First-principles data

r2SCAN+rVV10 predicts that AlHo2S (R-3m, No. 166) has a shear modulus of 44 GPa and an E of 111 GPa.
DFT (r2SCAN) gives the (011) surface of Ba3RhO5 (Immm) an electron work function of 2.05 eV.
the Bethe-Salpeter equation (on r2SCAN's bands) gives (CH3NH3)2ZnCl4 (Cmce, No. 64) a BSE-calculated electron–hole binding energy of the lowest-lying spin-singlet exciton of 1.076 eV, an E(S1) − E(T1) of 424.3 meV, an oscillator strength of the first bright exciton along its strongest polarization direction of 2.42 per nm³, a total oscillator strength of the first bright excitonic transition of 0.81 per nm³, an energy spacing from the lowest singlet exciton (S1) to the first nondark one of 230 meV and a splitting between the lowest singlet and the lowest bright exciton of 230 meV.
DFT (r2SCAN) gives LaGaOSe2 (Pca21) a largest eigenvalue of κ_lat (r2SCAN, phonon BTE, T = 300 K) of 5.24 W/mK.
r2SCAN+rVV10 predicts that Cu2GeSeTe2 (Imm2, No. 44) has a mean atomic volume of 24.6 A^3/atom.
DFT (r2SCAN) predicts that the Bi6O8S (0001) surface (R-3, No. 148) has an ionisation energy of 5.50 eV.
DFT (r2SCAN) gives Ca3MoN4 (Pmn2_1, No. 31) a lattice thermal conductivity along the a axis at room temperature from the Boltzmann transport equation with r2SCAN of 10.19 W/mK, a BTE-calculated b-direction phonon thermal conductivity κph at room temperature in r2SCAN of 7.40 W/mK, a c-axis lattice thermal conductivity at room temperature from the Boltzmann transport equation with r2SCAN of 14.14 W/mK, a MFP below which phonons contribute 50% of κ_lat at room temperature (r²SCAN, BTE) of 50.8 nm, a direction-averaged phonon thermal conductivity of the isotopically pure crystal at room temperature from the Boltzmann transport equation with r2SCAN of 10.74 W/mK and a relative weight of four-phonon processes in the scattering of heat-conducting phonons at room temperature (r2SCAN Boltzmann transport) of 4.2 %.
isotropic Eliashberg theory in r2SCAN gives I3La4Pb2 (P-3m1, No. 164) a superconducting critical temperature Tc from the isotropic Eliashberg equations of 0.0 K.
strained cells' stresses (r2SCAN+rVV10) gives In2STe2 (Imm2, No. 44) a longitudinal (P-wave) modulus fed into AMSET of 44 GPa.
Meep, on r2SCAN+rVV10 predicts that BaAuSn (Imm2) has a wire grid polarizer contrast ratio at 248 nm of 18.7 dB and a wire-grid polarizer transmittance at 248 nm of 42 %.
spin-polarised G0W0 from r2SCAN (with r2SCAN+U's spin-orbit coupling added) gives thiospinel magnesium thiochromite (start: r²SCAN) a QP gap Eg (G0W0/r2SCAN, with spin-orbit interaction) of 2.53 eV, an energy separation between spin-up and spin-down conduction band minima from single-shot GW on r2SCAN with SOC of 0.11 eV and an energy of the lowest unoccupied d level above the conduction band minimum (G0W0 on r2SCAN, with SOC) of 0.00 eV.
DFT (r2SCAN) gives Sc3InO2 (Pmmn) a ΔEf of -2.30 eV per atom.
DFT (r2SCAN) predicts that Sc2TiIr5B2 (P4/mbm) has a theoretical density of 13.67 g/cc, an E_compound − E_competing phases of -30 meV per atom, a cohesive energy of 7.05 eV per atom and an electronic density of states at the Fermi level N(EF) of 0.24 per eV per atom.
DFT (LDA) predicts that InSb2Te (P-3m1) has a theoretical density of 6.36 g/cc, an E_compound − E_competing phases of 39 meV per atom and an electronic density of states at the Fermi level N(EF) of 0.13 per eV per atom.
r2SCAN+DMFT at 600 K, paramagnetic predicts that pyrochlore Lu2V2O7 (Fd-3m) (double counting: following, kelvin: 600) has a maximum persistent local magnetic moment along one axis in the paramagnetic state (DMFT) of 0.98 μ_B.
r2SCAN+rVV10 predicts that GeTb4Te3 (Cmmm, No. 65) (remark: 4f levels left out) has a calculated VBM–CBM gap of 0.00 eV.